Computed values

Formula  Symmetry  Case  Method  Remark  Result
bixbyite O3Sc2  -  S on the O site, at the chemical-potential limit giving the lowest formation energy, Δμ(S) = 0 eV, Δμ(O) = -2.6 eV (elemental references)  r²SCAN with HSE06 band edges  an unsure finite-size correction; not checked against measurements  E_f(q = +6, EF = E_VBM) -6.03 eV; E_f(q = +5, EF = E_VBM) -5.04 eV; E_f(q = +4, EF = E_VBM) -4.50 eV
rock-salt MgO  -  vanadium on the Mg site, at the chemical-potential limit giving the lowest formation energy, Δμ(V) = -0.08 eV, Δμ(Mg) = -1.49 eV (elemental references)  r²SCAN with HSE06 band edges  an unsure finite-size correction; not checked against measurements  E_f(q = +3, EF = E_VBM) -6.70 eV
Al7InN8  Cm, #8  Zn on the Al site, ordered alloy, Wyckoff position 4b coordinated by 4 N atoms at 1.90 Å on average, with Zn and Al chemical potentials of -0.03 and -3.06 eV referenced to the pure elements  r²SCAN with HSE06 band edges  the defect may not keep this charge in a larger cell; not checked against measurements  E_f(q = +1, EF = E_VBM) 2.37 eV
tetragonal perovskite O3PbTi  -  In on the Pb site, at the chemical-potential limit giving the lowest formation energy, Δμ(In) = -0.59 eV, Δμ(Pb) = 0 eV (elemental references)  r²SCAN with HSE06 band edges  not checked against measurements  E_f(q = +1, EF = E_VBM) -0.62 eV; E_f(q = 0, EF = E_VBM) 1.52 eV; E_f(q = -1, EF = E_VBM) 3.46 eV; ΔHf (EF = E_VBM + Eg/2) 0.91 eV
CuAu-I AlAs2Ga  -  In on the Al site, ordered alloy, under the most favorable growth conditions for the defect, Δμ_In = -0.78 eV and Δμ_Al = -1.25 eV relative to the elemental phases  r²SCAN with HSE06 band edges  not checked against measurements  E_f(q = 0, EF = E_VBM) 0.15 eV; ΔHf (EF = E_VBM + Eg/2) 0.15 eV
alpha-GeTe  R3m, #160  Pt interstitial defect, optimal growth conditions for doping, Pt at -1.45 eV on a chemical-potential scale where the pure element is 0  r²SCAN+rVV10 with HSE06 band edges  a lower state may be missing; not checked against measurements  E_f(q = +2, EF = E_VBM) 2.79 eV; E_f(q = 0, EF = E_VBM) 2.15 eV; ΔHf (EF = E_VBM + Eg/2) 2.15 eV
diamond (C)  -  substitutional O, at the chemical-potential limit giving the lowest formation energy, Δμ(O) = -2.1 eV, Δμ(C) = 0.12 eV (elemental references)  r²SCAN with HSE06 band edges  a lower state may be missing; not checked against measurements  E_f(q = 0, EF = E_VBM) 7.23 eV; ΔHf (EF = E_VBM + Eg/2) 7.23 eV
c-BN  -  C interstitial defect, optimal growth conditions for doping, C at 0 eV on a chemical-potential scale where the pure element is 0  r²SCAN with HSE06 band edges  a lower state may be missing; not checked against measurements  E_f(q = +2, EF = E_VBM) 7.17 eV; E_f(q = +1, EF = E_VBM) 8.25 eV; E_f(q = 0, EF = E_VBM) 10.88 eV; E_f(q = -1, EF = E_VBM) 15.05 eV; E_f(q = -2, EF = E_VBM) 20.74 eV; ΔHf (EF = E_VBM + Eg/2) 10.88 eV
rutile GeO2  -  Cl on the O site, at the chemical-potential limit giving the lowest formation energy, Δμ(Cl) = -1.37 eV, Δμ(O) = -2.73 eV (elemental references)  r²SCAN with HSE06 band edges  not converged with the cell's size; not checked against measurements  E_f(q = +1, EF = E_VBM) 0.96 eV; ΔHf (EF = E_VBM + Eg/2) 2.84 eV
HfO4Zr  Cmmm, #65  Al on the Hf site, at the chemical-potential limit giving the lowest formation energy, Δμ(Al) = -6.62 eV, Δμ(Hf) = -9.21 eV (elemental references)  r²SCAN with HSE06 band edges  the host itself is unstable; the chemical potentials are unsure; not checked against measurements  E_f(q = +2, EF = E_VBM) 1.54 eV; E_f(q = -1, EF = E_VBM) 3.23 eV; ΔHf (EF = E_VBM + Eg/2) 0.58 eV
wurtzite OZn  -  Pt interstitial defect, optimal growth conditions for doping, Pt at 0 eV on a chemical-potential scale where the pure element is 0  r²SCAN with HSE06 band edges  a lower state may be missing; not checked against measurements  E_f(q = +2, EF = E_VBM) 2.07 eV; ΔHf (EF = E_VBM + Eg/2) 4.62 eV
zinc-blende GaP  -  vanadium on the Ga site, at the chemical-potential limit giving the lowest formation energy, Δμ(V) = -1.63 eV, Δμ(Ga) = -0.9 eV (elemental references)  r²SCAN with HSE06 band edges  not checked against measurements  E_f(q = +2, EF = E_VBM) 1.77 eV; E_f(q = 0, EF = E_VBM) 1.35 eV; E_f(q = -1, EF = E_VBM) 3.06 eV; E_f(q = -2, EF = E_VBM) 5.66 eV; ΔHf (EF = E_VBM + Eg/2) 1.35 eV
alpha-Al2O3  R-3c, #167  Fe interstitial defect, optimal growth conditions for doping, Fe at 0 eV on a chemical-potential scale where the pure element is 0  r²SCAN with HSE06 band edges  a lower state may be missing; not checked against measurements  E_f(q = +2, EF = E_VBM) -2.62 eV; E_f(q = +1, EF = E_VBM) 2.33 eV; E_f(q = 0, EF = E_VBM) 8.86 eV; E_f(q = -1, EF = E_VBM) 17.16 eV; E_f(q = -2, EF = E_VBM) 24.16 eV; E_f(q = -3, EF = E_VBM) 32.74 eV
Al2MgO4 spinel  Fd-3m, #227  Li on the Mg site, at the chemical-potential limit giving the lowest formation energy, Δμ(Li) = -2.97 eV, Δμ(Mg) = -4.97 eV (elemental references)  r²SCAN with HSE06 band edges + a polaron self-interaction correction  not checked against measurements  E_f(q = 0, EF = E_VBM) 1.63 eV
4H-SiC  P63mc  Sc on Si's site, on the 2a site with 4 C neighbours at a mean 1.88 Å, in the growth that favours it most, with chemical potentials relative to the elements of -1.22 eV for Sc and -0.53 eV for Si  r²SCAN with HSE06 band edges  not checked against measurements  E_f(q = -1, EF = E_VBM) 4.09 eV; ΔHf (EF = E_VBM + Eg/2) 2.52 eV
beta-Ga2O3  C2/m  interstitial Ar, with the pure elements as reservoirs  HSE06  a lower state may be missing; not checked against measurements  E_f(q = 0, EF = E_VBM) 6.89 eV